Calculated properties

According to scalar-relativistic LDA, the Al + Ti system (two neutral atoms in free space) (head-on impact, CM-frame energies, lowest electronic state obtained) (remark: not checked against measurements) has a distance of closest approach (at 1000 eV) of 0.4271 Å and a distance of closest approach (at 3000 eV) of 0.2733 Å. At the scalar-relativistic r²SCAN level, the N + W system (two neutral atoms in free space) (head-on impact, CM-frame energies, lowest electronic state obtained) (remark: not checked against measurements) shows a distance of closest approach (at 300 eV) of 0.660 Å, a distance of closest approach (at 1000 eV) of 0.4591 Å and a distance of closest approach (at 3000 eV) of 0.3095 Å. At the scalar-relativistic PBE0 level, an isolated pair of neutral Y and Ag atoms (lowest electronic state found, head-on collision, by centre-of-mass energy) (remark: not checked against measurements) shows a distance of closest approach (at 1 eV) of 2.090 Å, a distance of closest approach (at 3 eV) of 1.942 Å, a distance of closest approach (at 10 eV) of 1.693 Å, a distance of closest approach (at 30 eV) of 1.434 Å, a distance of closest approach (at 100 eV) of 1.153 Å and a distance of closest approach (at 300 eV) of 0.917 Å. At the scalar-relativistic LDA level, the Mg + Ag system (two neutral atoms in free space) (head-on impact, CM-frame energies, lowest electronic state obtained) (remark: not checked against measurements) shows a distance of closest approach (at 1000 eV) of 0.513 Å and a distance of closest approach (at 3000 eV) of 0.3433 Å. At the scalar-relativistic r²SCAN level, the Ba + Lu system (two neutral atoms in free space) (head-on impact, CM-frame energies, lowest electronic state obtained) (remark: not checked against measurements) shows a distance of closest approach (at 1 eV) of 2.351 Å, a distance of closest approach (at 3 eV) of 2.163 Å, a distance of closest approach (at 10 eV) of 1.871 Å, a distance of closest approach (at 30 eV) of 1.583 Å, a distance of closest approach (at 100 eV) of 1.267 Å and a distance of closest approach (at 300 eV) of 0.999 Å. At the scalar-relativistic PBE0 level, an isolated pair of neutral As and I atoms (lowest electronic state found, head-on collision, by centre-of-mass energy) (remark: not checked against measurements) shows a distance of closest approach (at 1000 eV) of 0.669 Å and a distance of closest approach (at 3000 eV) of 0.4718 Å. According to scalar-relativistic PBE0, the B + Y system (two neutral atoms in free space) (head-on impact, CM-frame energies, lowest electronic state obtained) (remark: not checked against measurements) has a distance of closest approach (at 1000 eV) of 0.374 Å and a distance of closest approach (at 3000 eV) of 0.2273 Å. According to scalar-relativistic PBE0, the H + Ca system (two neutral atoms in free space) (head-on impact, CM-frame energies, lowest electronic state obtained) (remark: not checked against measurements) has a distance of closest approach (at 1000 eV) of 0.1343 Å and a distance of closest approach (at 3000 eV) of 0.0637 Å. According to scalar-relativistic PBE0, an isolated pair of neutral Se and Nb atoms (lowest electronic state found, head-on collision, by centre-of-mass energy) (remark: not checked against measurements) has a distance of closest approach (at 1 eV) of 1.768 Å, a distance of closest approach (at 3 eV) of 1.713 Å, a distance of closest approach (at 10 eV) of 1.584 Å, a distance of closest approach (at 30 eV) of 1.391 Å, a distance of closest approach (at 100 eV) of 1.123 Å and a distance of closest approach (at 300 eV) of 0.867 Å. At the scalar-relativistic MP2 level, a system of two uncharged Ti atoms in free space (head-on impact, CM-frame energies, lowest electronic state obtained) (remark: not checked against measurements) shows a distance of closest approach (at 100 eV) of 0.906 Å, a distance of closest approach (at 300 eV) of 0.694 Å, a distance of closest approach (at 1000 eV) of 0.4899 Å and a distance of closest approach (at 3000 eV) of 0.3281 Å. At the scalar-relativistic Hartree-Fock level, the Rb + Nb system (two neutral atoms in free space) (head-on impact, CM-frame energies, lowest electronic state obtained) (remark: not checked against measurements) shows a distance of closest approach (at 1 eV) of 2.724 Å, a distance of closest approach (at 3 eV) of 2.229 Å, a distance of closest approach (at 10 eV) of 1.834 Å, a distance of closest approach (at 30 eV) of 1.513 Å, a distance of closest approach (at 100 eV) of 1.187 Å and a distance of closest approach (at 300 eV) of 0.911 Å. At the scalar-relativistic LDA level, the V + In system (two neutral atoms in free space) (head-on impact, CM-frame energies, lowest electronic state obtained) (remark: not checked against measurements) shows a distance of closest approach (at 1000 eV) of 0.605 Å and a distance of closest approach (at 3000 eV) of 0.4217 Å. According to scalar-relativistic CCSD(T), an isolated pair of neutral Cu and Mo atoms (lowest electronic state found, head-on collision, by centre-of-mass energy) (remark: not checked against measurements) has a distance of closest approach (at 1 eV) of 1.871 Å, a distance of closest approach (at 300 eV) of 0.812 Å, a distance of closest approach (at 1000 eV) of 0.605 Å and a distance of closest approach (at 3000 eV) of 0.4284 Å. At the scalar-relativistic CCSD(T) level, the Sr + Nb system (two neutral atoms in free space) (head-on impact, CM-frame energies, lowest electronic state obtained) (remark: not checked against measurements; less sure, as one determinant describes the pair poorly) shows a distance of closest approach (at 1 eV) of 2.210 Å. According to scalar-relativistic CCSD(T), the Ne + Rb system (two neutral atoms in free space) (head-on impact, CM-frame energies, lowest electronic state obtained) (remark: not checked against measurements) has a distance of closest approach (at 1000 eV) of 0.4569 Å and a distance of closest approach (at 3000 eV) of 0.2985 Å. At the scalar-relativistic r²SCAN level, the Xe + Bi system (two neutral atoms in free space) (head-on impact, CM-frame energies, lowest electronic state obtained) (remark: not checked against measurements) shows a distance of closest approach (at 300 eV) of 1.070 Å, a distance of closest approach (at 1000 eV) of 0.798 Å and a distance of closest approach (at 3000 eV) of 0.583 Å. According to scalar-relativistic CCSD(T), an isolated pair of neutral Li and F atoms (lowest electronic state found, head-on collision, by centre-of-mass energy) (remark: not checked against measurements; less sure, as one determinant describes the pair poorly) has a distance of closest approach (at 1000 eV) of 0.1642 Å and a distance of closest approach (at 3000 eV) of 0.0810 Å. At the scalar-relativistic LDA level, the Kr + Ir system (two neutral atoms in free space) (head-on impact, CM-frame energies, lowest electronic state obtained) (remark: not checked against measurements) shows a distance of closest approach (at 300 eV) of 0.938 Å, a distance of closest approach (at 1000 eV) of 0.695 Å and a distance of closest approach (at 3000 eV) of 0.512 Å. At the scalar-relativistic PBE0 level, the Mn + Rh system (two neutral atoms in free space) (head-on impact, CM-frame energies, lowest electronic state obtained) (remark: not checked against measurements) shows a distance of closest approach (at 1000 eV) of 0.599 Å and a distance of closest approach (at 3000 eV) of 0.4198 Å. At the scalar-relativistic MP2 level, the Fe + Bi system (two neutral atoms in free space) (head-on impact, CM-frame energies, lowest electronic state obtained) (remark: not checked against measurements; lacks spin-orbit coupling, which matters here) shows a distance of closest approach (at 1 eV) of 2.012 Å, a distance of closest approach (at 3 eV) of 1.889 Å, a distance of closest approach (at 10 eV) of 1.682 Å, a distance of closest approach (at 100 eV) of 1.155 Å and a distance of closest approach (at 300 eV) of 0.904 Å. At the scalar-relativistic ωB97M-V level, an isolated pair of neutral Be and F atoms (lowest electronic state found, head-on collision, by centre-of-mass energy) (remark: not checked against measurements) shows a distance of closest approach (at 1 eV) of 0.967 Å, a distance of closest approach (at 3 eV) of 0.934 Å, a distance of closest approach (at 10 eV) of 0.851 Å, a distance of closest approach (at 30 eV) of 0.725 Å, a distance of closest approach (at 100 eV) of 0.537 Å and a distance of closest approach (at 300 eV) of 0.3345 Å. According to scalar-relativistic PBE0, the B + Ni system (two neutral atoms in free space) (head-on impact, CM-frame energies, lowest electronic state obtained) (remark: not checked against measurements) has a distance of closest approach (at 1 eV) of 1.244 Å, a distance of closest approach (at 3 eV) of 1.180 Å, a distance of closest approach (at 10 eV) of 1.044 Å, a distance of closest approach (at 30 eV) of 0.873 Å, a distance of closest approach (at 100 eV) of 0.677 Å and a distance of closest approach (at 300 eV) of 0.501 Å. At the scalar-relativistic LDA level, the Cl + As system (two neutral atoms in free space) (head-on impact, CM-frame energies, lowest electronic state obtained) (remark: not checked against measurements) shows a distance of closest approach (at 1000 eV) of 0.515 Å and a distance of closest approach (at 3000 eV) of 0.3417 Å. At the scalar-relativistic CCSD(T) level, the Cl + Mn system (two neutral atoms in free space) (head-on impact, CM-frame energies, lowest electronic state obtained) (remark: not checked against measurements) shows a distance of closest approach (at 30 eV) of 1.182 Å, a distance of closest approach (at 100 eV) of 0.905 Å, a distance of closest approach (at 300 eV) of 0.696 Å, a distance of closest approach (at 1000 eV) of 0.4731 Å and a distance of closest approach (at 3000 eV) of 0.315 Å. At the scalar-relativistic MP2 level, the Pd + Cs system (two neutral atoms in free space) (head-on impact, CM-frame energies, lowest electronic state obtained) (remark: not checked against measurements) shows a distance of closest approach (at 3000 eV) of 0.525 Å. According to scalar-relativistic MP2, the H + Xe system (two neutral atoms in free space) (head-on impact, CM-frame energies, lowest electronic state obtained) (remark: not checked against measurements) has a distance of closest approach (at 1000 eV) of 0.2114 Å and a distance of closest approach (at 3000 eV) of 0.1126 Å. According to scalar-relativistic LDA, the Br + Xe system (two neutral atoms in free space) (head-on impact, CM-frame energies, lowest electronic state obtained) (remark: not checked against measurements) has a distance of closest approach (at 1 eV) of 2.335 Å, a distance of closest approach (at 3 eV) of 2.142 Å, a distance of closest approach (at 10 eV) of 1.855 Å, a distance of closest approach (at 30 eV) of 1.555 Å, a distance of closest approach (at 100 eV) of 1.228 Å and a distance of closest approach (at 300 eV) of 0.943 Å. According to scalar-relativistic ωB97M-V, the Al + Sr system (two neutral atoms in free space) (head-on impact, CM-frame energies, lowest electronic state obtained) (remark: not checked against measurements) has a distance of closest approach (at 1000 eV) of 0.505 Å and a distance of closest approach (at 3000 eV) of 0.3295 Å. According to scalar-relativistic ωB97M-V, the Kr + Pt system (two neutral atoms in free space) (head-on impact, CM-frame energies, lowest electronic state obtained) (remark: not checked against measurements; lacks spin-orbit coupling, which matters here) has a distance of closest approach (at 1 eV) of 2.040 Å, a distance of closest approach (at 3 eV) of 1.887 Å, a distance of closest approach (at 10 eV) of 1.673 Å, a distance of closest approach (at 30 eV) of 1.446 Å and a distance of closest approach (at 100 eV) of 1.180 Å. At the scalar-relativistic PBE0 level, the Ar + Ru system (two neutral atoms in free space) (head-on impact, CM-frame energies, lowest electronic state obtained) (remark: not checked against measurements) shows a distance of closest approach (at 1 eV) of 2.261 Å, a distance of closest approach (at 3 eV) of 1.889 Å, a distance of closest approach (at 10 eV) of 1.589 Å, a distance of closest approach (at 30 eV) of 1.315 Å, a distance of closest approach (at 100 eV) of 1.029 Å and a distance of closest approach (at 300 eV) of 0.801 Å. According to scalar-relativistic CCSD(T), the Y + Ta system (two neutral atoms in free space) (head-on impact, CM-frame energies, lowest electronic state obtained) (remark: not checked against measurements) has a distance of closest approach (at 300 eV) of 0.937 Å, a distance of closest approach (at 1000 eV) of 0.695 Å and a distance of closest approach (at 3000 eV) of 0.514 Å. According to scalar-relativistic MP2, the Na + Mo system (two neutral atoms in free space) (head-on impact, CM-frame energies, lowest electronic state obtained) (remark: not checked against measurements) has a distance of closest approach (at 10 eV) of 1.567 Å, a distance of closest approach (at 30 eV) of 1.267 Å, a distance of closest approach (at 100 eV) of 0.957 Å, a distance of closest approach (at 300 eV) of 0.700 Å, a distance of closest approach (at 1000 eV) of 0.4889 Å and a distance of closest approach (at 3000 eV) of 0.3199 Å.